Computed values

formula  symmetry  method  result
Hf3Mo3As2P  P-62m  r2SCAN  formation energy -0.88 eV atom⁻¹
Be1 Na1 O4 P1  I4̄  r2SCAN + SOC  spin-orbit-induced spin splitting in the valence band 7 meV; conduction-band spin splitting 0.00 meV
Mo1 Zn1  P2₁/m  r2SCAN  dNN(Zn–Zn) 2.51 angstrom; dNN(Mo–Mo) 2.60 angstrom
MgB  Fmmm  r2SCAN  bare conduction-electron plasma energy Ep 5.50 eV; minimum unscreened plasma energy over polarizations 4.53 eV; lowest plasmon frequency 4.12 eV; transparency window width above the plasmon energy 0.00 eV; plasmonic figure of merit −ε′/ε″ at 633 nm 1.7; solar energy absorption of an opaque layer 29 %
BaIrSn  C2/m  r2SCAN  barium 5p occupation number per atom 6.0; occupied Ba 5p band center relative to the Fermi level -13.71 eV; iridium 5d occupation number per atom 8.3; occupied Ir 5d band center relative to the Fermi level -2.31 eV; tin 5s occupation number per atom 1.6; occupied Sn 5s band center relative to the Fermi level -7.40 eV
ZrCoIn5  P4/mmm  r2SCAN  worst-axis ρ0λ 27.5 ×10⁻¹⁶ Ω m²
Ta1 Zn6 Zr2  P6/mmm  r2SCAN  intraband plasma frequency 3.49 eV; root-mean-square Fermi velocity 3.29 ×10⁵ m/s; ρ·λ 14.4 ×10⁻¹⁶ Ω m²; minimum plasma frequency 2.98 eV; highest plasma frequency ωp in any direction 4.32 eV; resistivity × MFP along the best axis 9.47 ×10⁻¹⁶ Ω m²
Na2Mn3Br8  R-3m  r2SCAN+U+rVV10  average Bader volume per Na atom 10.1 Å³; average Bader volume per Mn atom 12.2 Å³; average Bader volume per Br atom 37.1 Å³